Simulation summary

Q: What does DFT (PBE) give for Zn2PI [P3m1] (remark: doubtful: it includes the strain energy of another functional's geometry)?
A: The formation energy from the elements is -0.3 eV per atom.

Q: What does GFN1-xTB (tight binding) give for Ti3NbN4 [Cmmm]?
A: The arithmetic mean of the Voigt and Reuss shear moduli is 117.6 GPa, the Young's modulus E in the Hill approximation is 303.3 GPa and the Voigt-Reuss-Hill Poisson ratio ν_VRH is 0.290.

Q: What does DFT (PBE) give for AlIn7P6As2 [C2]?
A: The bulk modulus K is 59 GPa.

Q: What does DFT (PBEsol) give for Hf4Zr3IrSi8 [Pm]?
A: The mean atomic volume is 16 Å³/atom.

Task: estimate the DFT (PBE) result for CuAl2-type chromium diantimonide(101) surface (10.8 Å film).
Answer: D(E) averaged from about 0.2 eV below to about 0.2 eV above EF 0.768 states/eV per atom, spin polarisation near the Fermi level 7.39 % and max. atomic spin moment ms 2.875 Bohr magnetons

Q: What does PW91 give for a neutral oxygen vacancy (6-fold site) in Sr2RuNbO6 [I4/m] (30-atom cell, from the pure elements) (remark: doubtful: it includes the strain energy of another functional's geometry)?
A: The defect formation enthalpy ΔHf is 4.9 eV.

Q: What does DFT-LDA give for Mo substituting for Pd in PdTe2 [P-3m1] (under -1% of biaxial strain in the (0001) plane, 25% Mo)?
A: The D(E) averaged from about 0.4 eV below to about 0.4 eV above EF is 0.596 states/eV per atom.

Task: estimate the DFT (PBE) result for a (11-20) film of Bi (about 9 Å thick) (remark: doubtful).
Answer: D(E) averaged from about 0.2 eV below to about 0.2 eV above EF 0.242 states/eV per atom

Experiment gives GaP (F-43m) a smallest direct gap of 2.9 eV (0 K).
Q: What does HSE06@PBE give for cubic gallium monophosphide?
A: The calculated smallest valence-to-conduction band gap at the same k-point is 2.720 eV.

Task: estimate the DFT (PBEsol) result for a (001) film of TaC (tantalum(IV) carbide) (about 9 Å thick, with Nb for the outermost Ta).
Answer: mean distance to the closest neighbouring atom 2.131 angstrom, z_max − z_min of the atomic positions 6.727 angstrom and substituent–host NN distance in the slab 2.050 angstrom

Task: estimate the DFT (PBEsol) result for CuAl3(010) surface [C2/m] (8.3 Å film).
Answer: surface energy 1.1 J m⁻²

As measured, bulk SiC (3C, F-43m) has a smallest direct gap of 6.0 eV (298 K).
Q: What does DFT (PBEsol) give for 4H-carborundum(10-10) surface [P63mc] (10.7 Å film, hydrogen-capped)?
A: The calculated smallest valence-to-conduction band gap at the same k-point is 2.531 eV.